First-principles data

Q: What does DFT (r2SCAN) give for Pd5AuZn4 (space group P4/mmm)?
A: The L* (CIELAB colour) is 80, the a* is 3, the b* (CIELAB color) is 7 and the chroma in the CIE L*a*b* colour space is 8.